At the a mean-field microkinetic model on r2SCAN+rVV10//rev-vdW-DF2 (worse than guessing on published processes) level, thermal ALD of CoSi on Co/Si-terminated CoSi(100) from CoH(PF3)4, then SiH3CH3 (doses: 10 Pa for 2 s then 100 Pa for 10 s, with 5 s purges) (remark: this model missed its lab check; growth from the precursor alone may be false; saturation is unsure, as dense layers rebuild the surface; the slab's lower magnetic state isn't used; no growth of CoSi, with solid C favoured; that may be false, as this functional puts deposition too far uphill) shows a net growth per cycle (GPC) of Co at 100 °C of 0.00 atoms/nm², a net growth per cycle (GPC) of Si at 100 °C of 0.00 atoms/nm², a net growth per cycle (GPC) of Co at 200 °C of 0.00 atoms/nm², a net growth per cycle (GPC) of Si at 200 °C of 0.00 atoms/nm², a net growth per cycle (GPC) of Co at 300 °C of 0.00 atoms/nm² and a net growth per cycle (GPC) of Si at 300 °C of 0.00 atoms/nm².
According to a mean-field microkinetic model on rev-vdW-DF2 (worse than guessing on published processes), thermal ALD of CoSi2 on Si-terminated CoSi2(111) from Co(acac)2, then SiHCl3, then H2 (doses: 10 Pa for 2 s then 100 Pa for 10 s then 100 Pa for 10 s, with 5 s purges, acac: acetylacetonate) (remark: this model missed its lab check; growth from the precursor alone may be false; the model has no sink for the precursor's carbon, so any that stays limits growth; some by-products' volatility is assumed; saturation is unsure, as dense layers rebuild the surface; self-limited growth, off the film's composition, with solid SiO2 favoured) has a net growth per cycle (GPC) of Co at 400 °C of 2.3 atoms/nm² and a net growth per cycle (GPC) of Si at 400 °C of 2.3 atoms/nm².